DFT results

| crystal | symmetry | case | theory | result |
|---|---|---|---|---|
| Y4Sb3Bi | P2/c, #13 | - | LDA | density of states within about 0.4 eV of the Fermi level 0.153 states/eV per atom |
| TiNbCo3Al3 | Pmm2, #25 | - | GGA-PBEsol | formation energy -0.25 eV/atom |
| Rh2Co3 | Fmmm | at 10 GPa | r²SCAN | net magnetic moment 1.42 μB/atom |
| krypton (Kr) | P63/mmc, #194 | - | PET-MAD-S 1.6+D3(BJ) (machine-learned potential) | energy relative to the fcc structure -0.34 meV/atom |